First-principles data

r²SCAN+U+rVV10 predicts that CuCo2Cl6 (C2/c) has a volume of 23.6 Å³ per atom. r²SCAN predicts that CaNi8In3 (R3m) has a volume of 13.9 Å³ per atom. r²SCAN gives NpNiAsN (P4/nmm) a volume of 15.5 Å³ per atom. r²SCAN+rVV10 predicts that KNaRuBr6 (P312) has a volume of 32.2 Å³ per atom. r²SCAN predicts that LaRuSn2 (Cmcm) has a volume of 25.0 Å³ per atom. r²SCAN predicts that MoCoNi (Imm2) has a volume of 12.1 Å³ per atom. r²SCAN predicts that TmPtSi (Pnma) has a volume of 17.9 Å³ per atom. r²SCAN predicts that Mg2VPt9 (P4/mmm) has a volume of 15.0 Å³ per atom. r²SCAN predicts that In5Ga2Sn2 (C2/m) has a volume of 26.1 Å³ per atom. r²SCAN gives Sc2Pt3Si5 (Ibam) a volume of 16.2 Å³ per atom. r²SCAN predicts that Sr2AgNpS5 (Cmc21) has a volume of 24.4 Å³ per atom. r²SCAN+rVV10 predicts that TaSbF10 (P-1) has a volume of 14.2 Å³ per atom.